DFT results

Crystal, Space group, Case, Method, Remark, Result, observed
ScNi2Al3, P63/mmc, "Au substituting for Ni, 1 in 16", r2SCAN, -, lattice parameter along the a axis 4.059 Å; c-axis lattice parameter 12.52 Å; average of the 7 shortest interatomic distances from the doping site 2.621 Å; ΔV_atom/V_atom 1.177 %, -
Ta5WMo6, "Immm, No. 71", "neutral V_Ta (site 1 of 3), 24-atom cell, from the pure elements", PET-OMat-S (machine-learned potential), -, energy of formation 4.4 eV, -
cubic SrTiO3, Pm-3m, -, PBEsol+U, -, calculated largest energy gap near the Fermi level 1.819 eV; calculated highest occupied to lowest unoccupied eigenvalue gap 1.819 eV, band gap = 3.18 eV (cubic perovskite)
Ru17PtRh6, "C2, No. 5", -, PBEsol, -, average DOS within approximately ±0.4 eV of the Fermi level 0.941 states/eV per atom, -
LaYCo2, Amm2, "(010) surface, 8.0 Å film", HSE06, doubtful: it includes the strain energy of another functional's geometry, specific surface energy 1.0 J/m², -
L12 AuCu3, "Pm-3m, No. 221", "Be_Cu, 1 in 24", r2SCAN, -, lattice parameter along the a axis 3.728 Å; average of the 12 shortest interatomic distances from the doping site 2.610 Å; ΔV_atom/V_atom -0.718 %, -
VSnPtSe6, "Cm, No. 8", "free-standing 2D crystal, 1 layer", rVV10, doubtful, ionization potential (IP) 5.4 eV, -
Ca4Pd2CuAgP4, "Imm2, No. 44", -, PET-OMat-S (machine-learned potential), -, bulk modulus K 72 GPa, -
Lu3ScNb4Si4, "I4mm, No. 107", -, PET-MAD-S 1.6 (machine-learned potential), -, formation energy -0.7 eV atom⁻¹, -
CrSn2, "Fddd, No. 70", -, AM05, not the ground state; doubtful: it includes the strain energy of another functional's geometry, formation energy 0.3 eV atom⁻¹, -
RuAgCuO4, "Imma, No. 74", -, PBEsol, doubtful: it relaxed to a cell whose proportions differ from the given one's by over 8%, average DOS within approximately ±0.4 eV of the Fermi level 0.607 states/eV per atom; electron spin polarization in an energy window around EF -1.46 %; max. atomic spin moment ms 0.554 μB, -
ZrV6MnFe, "Cm, No. 8", -, MS-B86bl, -, average DOS within approximately ±0.4 eV of the Fermi level 0.976 states/eV per atom, -
ZrRhNiIn, "F-43m, No. 216", "neutral V_Zr, 32-atom cell, from the pure elements", r2SCAN+rVV10+SOC, doubtful, energy of formation 3.6 eV, -
Sc3Ag2Ga4, "C2/m, No. 12", -, SevenNet-l3i5 (machine-learned potential), -, formation energy -0.5 eV atom⁻¹, -
V8Au, "I4/mmm, No. 139", "(110) facet, 6.3 Å film", r2SCAN, -, average DOS within approximately ±0.2 eV of the Fermi level 1.539 states/eV per atom, -
Co3Pt5, "Cmmm, No. 65", "neutral V_Pt (site 3 of 3), 32-atom cell", OFR2, -, average DOS within approximately ±0.4 eV of the Fermi level 1.065 states/eV per atom; electron spin polarization in an energy window around EF -43.01 %; total spin moment per cell 29.98 μB; max. atomic spin moment ms 2.067 μB, -
Fe3Co4Ni5, P2/m, -, r2SCAN, -, lattice parameter along the a axis 4.962 Å; b 3.547 Å; c-axis lattice parameter 7.787 Å, -
Mg2MnGaN4, "Pmn2_1, No. 31", "(110) facet, 8.5 Å film", HISS, -, ionization potential (IP) 5.3 eV, -
Ti4MoNi, "P4/mmm, No. 123", -, SevenNet-0 (machine-learned potential), -, G_VRH 33.11 GPa; modulus of elasticity (Hill average) 92.37 GPa; elastic tensor component C11 180.4 GPa; elastic tensor component C12 121.3 GPa; elastic tensor component C13 128.4 GPa; elastic tensor component C33 205.0 GPa, -
MgBeZn2Te4, P3m1, -, HSE06, -, calculated Eg^dir 2.584 eV; hole eff. mass (directional harmonic avg.) 0.356 m_0, -
Mg6Si2N, "Fm-3m, No. 225", "(111) facet, 4.9 Å film", BEEF-vdW, -, workfunction 3.7 eV, -
ordered Sc0.75Ga0.25N, "C2/m, No. 12", "neutral V_Ga, 32-atom cell, from the pure elements", SCAN+rVV10, doubtful: it includes the strain energy of another functional's geometry, energy of formation 5.9 eV, -
Zr4NbC5, "R-3m, No. 166", "N_C (site 1 of 3), 20% N", r2SCAN, -, average DOS within approximately ±0.4 eV of the Fermi level 0.236 states/eV per atom, -
ZrSSe, P2/m, "sheet, 4 layers", HISS, -, calculated Eg^dir 1.683 eV; hole eff. mass (directional harmonic avg.) 0.230 m_0, -
Ca2Cu4AlGe3, "P-4m2, No. 115", "neutral V_Cu (site 3 of 3), 30-atom cell, from the pure elements", PBEsol, -, energy of formation 1.0 eV, -
Ru3Co3CuNi, "Pmm2, No. 25", -, PBEsol, -, average DOS within approximately ±0.4 eV of the Fermi level 1.281 states/eV per atom; electron spin polarization in an energy window around EF -13.14 %; max. atomic spin moment ms 1.473 μB; alloy formation enthalpy from the Pmm2 parent compounds Ru3Co3Cu2 and Ru3Co3Ni2 4.034 meV per atom, -
SrO3, "Aea2, No. 41", -, PBEsol, -, low-frequency dielectric constant 10, -
Ba3Ta2O8, "R-3m, No. 166", -, LDA, -, calculated largest energy gap near the Fermi level 4.374 eV; calculated highest occupied to lowest unoccupied eigenvalue gap 4.374 eV, -
LiHAlPO5, P-1, "Sb substituting for P, 1 in 4", HSE06, -, lattice parameter along the a axis 5.138 Å; b 5.286 Å; c-axis lattice parameter 7.179 Å; average of the 4 shortest interatomic distances from the doping site 1.848 Å; ΔV_atom/V_atom 4.723 %, -
BaAg2GaGe, -, "thin film exposing the (100) face, about 9 Å thick (on the ordered crystal's own axes), with Zn for the outermost Ag", HSE06, -, workfunction 3.4 eV, -
ordered In0.75Al0.25P0.25As0.75, "Pm, No. 6", "neutral Al_i, 32-atom cell", r2SCAN, -, largest atomic shift in the host crystal 0.219 Å, -
SrO, "P6_3/mmc, No. 194", "(10-11) facet, 6.0 Å film", r2SCAN+SOC, doubtful: it includes the strain energy of another functional's geometry, specific surface energy 1.1 J/m², -